Compound	System	Theory	Remark	Result
aqueous cleavage of the Si-C bond of Si(OH)3-CH2SiH3 (a cluster model of SiC or SiCO) by HF with H3O⁺	3 further explicit waters, etchant at 1 mol/L, its parts already together, dissociative path	r2SCAN-D4/SMD//B3LYP-D4	this method missed its lab check; no saddle was found, so a constrained structure stands in for it; in ωB97M-V/SMD it lies below a neighboring minimum, so is no barrier from that side	ΔG‡(TS3) relative to separated reactants (Si–F formation + 2 H transfers, 25 °C) 105.6 kJ/mol
the aqueous cleavage of the Si-N bond of Si(NHSiH3)2(NH2)-NHSiH3 (a cluster model of silicon nitride) by water	3 further explicit waters, in pure water, associative path	ωB97M-V/C-PCM//B3LYP-D4	this method missed its lab check; in ωB97M-V/SMD it lies below a neighboring minimum, so is no barrier from that side	ΔG(separated reactants → Si-N cleavage TS3) at 25 °C 40.6 kJ/mol
the aqueous cleavage of the In-Sb bond of In(OH)2(H2O)-SbH2 (a cluster model of InSb) by HCl	3 further explicit waters, etchant at 1 mol/L, its parts already together, a path on which the metal first binds the new group	LC-ωPBE-D3(BJ)/SMD//B3LYP-D4	this method missed its lab check; the vibrations don't confirm a saddle; includes the metal's uptake of water; the metal may hold too few waters	ΔG(separated reactants → In-Sb cleavage TS3) at 25 °C 0.1 kJ/mol
the aqueous cleavage of the Si-O bond of SiF-O at a corner of the cage Si4O6, whose other corners bear H (a cluster model of SiO2) by water	3 further explicit waters, in pure water, associative path	ωB97M-V/C-PCM//B3LYP-D4	this method missed its lab check; in ωB97M-V/SMD it lies below a neighboring minimum, so is no barrier from that side	ΔG‡ for Si-O cleavage with H transfer via TS3 measured from the separated reactants at 25 °C 23.2 kJ/mol